Computed values

When a two-dimensional crystal of Sc4S3Se3 is calculated with SCAN, the ionization energy is 6.90 eV. When SnSi5GeC5 (Cm) is calculated with GGA-PBEsol, the atomic volume is 12.7 A^3/atom.